Simulation summary

r2SCAN run on TiPd3In2 (Cmmm) finished: electrons per atom (filled shells, In 5p) = 2.2, band centre from the Fermi level (filled shells, In 5p) = -3.55 eV
r2SCAN+rVV10 run on CsKBe2Cl6 (C2/c) finished: mean Bader charge (Cs) = 0.89 e, mean Bader charge (K) = 0.88 e, mean Bader charge (Be) = 1.72 e, mean Bader charge (Cl) = -0.87 e